Computed values

Q: What does optB88-vdW//rev-vdW-DF2 give for MoO₂Br₂* on Si-terminated tetragonal MoSi₂(112) with Br* preadsorbed at 6.5 nm⁻² (slab area 1.24 × 10⁻¹⁴ cm² per cell) (remark: the layer has a lower arrangement that the search missed; a rough estimate, and no saddle)?
A: The molecular penetration barrier of the covering layer, gas-phase reference is 0.15 eV.